First-principles data

| Crystal | Space group | Case | Method | Result |
|---|---|---|---|---|
| CuRhSiS4 | Imma | neutral vacant Rh site, 56-atom cell, μi = μi(pure element) | BLYP | formation energy 3.52 eV |
| Ti-Nb-W-Co compound Ti2NbWCo2 | I4/mmm | - | GGA-PBEsol | density of states within about 0.4 eV of the Fermi level 0.984 states/eV per atom; shear modulus (Hill average) 54.47 GPa; Young's modulus (Hill average) 150.2 GPa; highest zone-centre vibration of the computed cell 308.4 cm⁻¹; energy of mixing from Ti3WCo2 and Nb3WCo2 in the P4/mmm structure -21.33 meV/atom; Poisson's ratio (Hill average) 0.379 |